formula	space group	system	method	remark	result
a-GaZnO (Ga:Zn = 1:2)	-	O atom (bonded to 2 Ga and 1 Zn at 1.83 to 2.00 Å) (the lower in coupling of 2 such), undefected host, quenched structure no. 4	HSE06 on r²SCAN geometries	such values missed their lab check; a learned potential made the glass	oxygen-17 quadrupolar coupling C_Q 4.56 MHz
hydroxylated wurtzite ZnO(0001), with 5.6 bridging OH per nm²	-	In atom (in C4H12InN2; bonded to 2 N, and to 2 O of the surface) of the adsorbed product of the step O-H* + In(NMe2)3 → O-In(NMe2)2* + HNMe2, coverage 0.92 per nm²	HSE06 ΔSCF on r²SCAN+rVV10 geometries	not checked against measurements; the slab has an unscreened polarization field; the product may have lower forms	core-level In 3d5/2 binding-energy shift (relative to In bonded to 3 N in gaseous In(NMe2)3) -3.25 eV
oxygen vacancy near the a-La2O3/a-SiO2 interface	-	z = 0.8 Å into a-La2O3 (z = 0 at interface 2), bonding neighbors: 3 La, 1 Si	HISS	one site in one model; the defect moves or rebonds away from this site; not converged with the cell's size; the same calculation in HSE06 missed its lab check	+1/0 trap level above the valence band edge of amorphous La2O3 2.74 eV
bare Co(0001)	-	ordered monolayer of the phosphonic acid C18H39O3P (R-PO(OH)2 → RPO3H* + ½ H2, R = octadecyl), 3.81 molecules per nm², 1 per cell	rev-vdW-DF2	not checked against measurements; uncertain by about 0.2 μB	Δμ_spin of the ferromagnetic slab (coated − uncoated) 0.0 μB per molecule
amorphous In-Zn oxide (In:Zn = 5:1)	-	O atom (bonded to 2 In and 1 Zn at 1.89 to 2.12 Å), defect-free, quenched sample 5	HSE06 on r²SCAN geometries	such values missed their lab check; a learned potential made the glass	oxygen-17 quadrupolar coupling C_Q 5.31 MHz
single Hf adatom at a close-packed step on vicinal Mo(110)	-	-	transition-state theory on PBEsol with r²SCAN+rVV10's prefactor	the same calculation in r2SCAN+rVV10 missed its lab check on barriers	ledge-diffusion hop rate per path along the step bottom at 25 °C 3200 s⁻¹; ledge-diffusion hop rate per path along the step bottom at 100 °C 180000 s⁻¹; ledge-diffusion hop rate per path along the step bottom at 250 °C 1.9e+07 s⁻¹; ledge-diffusion hop rate per path along the step bottom at 400 °C 2.4e+08 s⁻¹
amorphous InGaZnO_x (In/Ga/Zn molar ratio 1/1/2)	-	Zn atom (bonded to 4 O; 1.93 Å from the defect) at an O vacancy (charge 0; the missing O was bonded to 1 In and 2 Zn; nearest metals Zn at 1.9 Å, Zn at 2.0 Å, Ga at 2.7 Å, In at 2.7 Å and Zn at 3.5 Å)	HSE06 on r²SCAN geometries	such values missed their lab check; a learned potential made the glass	C_Q (e²qQ/h) of ⁶⁷Zn 25.1 MHz
otherwise H-covered Ge(001) with a (2×1) reconstruction	-	reaction GeH2* → Ge* + H2(g) (elimination from an adsorbed fragment; the group's H leaves with one of its own H atoms) bridging neighbouring atoms of two dimers in one row (Ge and Ge), surface cell area 2.56 nm²	transition-state theory on ωB97M-V//r²SCAN+rVV10 with a CCSD(T) cluster correction	not checked against measurements	log10 k (k in s⁻¹) at 300 °C -1.2; log10 k (k in s⁻¹) at 400 °C 1.1; log10 k (k in s⁻¹) at 500 °C 2.7
a shorted capacitor of polar (Pca21) Hf0.5Zr0.5O2 (001) between Ti-ended TiN(111) electrodes	-	8 cation planes thick, ordered alloy, rock-salt TiN strained to fit the film, abrupt single-domain model, polarization counted from cubic fluorite, with W in place of the metal of the electrode's first plane at its top interface, polarized toward the top interface	RPBE on r²SCAN+rVV10 geometries	not checked against measurements; the reference film became distorted at an interface	top-interface electron Schottky barrier shift with respect to the unmodified interface 1.12 eV
alpha-quartz silica	P3_221	boron substitutional on silicon next to an interstitial copper atom, overall spin moment 1 μB when the defect charge is +1, 0 μB when it is 0	r2SCAN meta-GGA	such values missed their lab check	relaxation energy in charge state +1, from the equilibrium geometry of charge state 0 1.04 eV; dimensionless Huang–Rhys coupling constant S for the defect relaxing in charge state +1 from its charge 0 geometry 38; ħΩ (charge +1, +1/0 configuration coordinate) 20 meV; relaxation energy in charge state 0, from the equilibrium geometry of charge state +1 1.20 eV; dimensionless Huang–Rhys coupling constant S for the defect relaxing in charge state 0 from its charge +1 geometry 46; ħΩ (charge 0, +1/0 configuration coordinate) 20 meV
a-InZnO (In:Zn = 1:2)	-	O atom (bonded to 1 In and 3 Zn; 3.14 Å from the defect) at an O vacancy (charge 0; the missing O was bonded to 3 Zn; nearest metals Zn at 1.5 Å, Zn at 1.7 Å, Zn at 1.7 Å, Zn at 2.9 Å and Zn at 3.2 Å)	HSE06 on r²SCAN geometries	such values missed their lab check; a learned potential made the glass	oxygen-17 quadrupolar coupling C_Q 1.17 MHz
monoclinic HfO2	P21/c	Ba on Hf's site next to F on O's site, charge -1, on the O site with 3 Hf at 2.04 to 2.14 Å, atom: F with 2 Hf at 2.05 to 2.19 Å, 2 O at 2.39 to 2.56 Å and 1 Ba at 2.42 Å, part of the defect	PBEsol ΔSCF on r²SCAN geometries	such values missed their lab check, which had only other elements	F 1s core-level binding energy shift relative to substitutional F on the O site in charge state +1 -0.73 eV